Simulation summary

At the r2SCAN level, Mo solute at the (11-23)[1-100] symmetrical tilt grain boundary in hcp Ru (Ru substitutional site, 2.6 Å off the boundary plane, 1 solute/0.83 nm²) (remark: this method missed its lab check) shows a segregation energy relative to a substitutional site in bulk Ru (negative = favorable segregation) of -0.06 eV.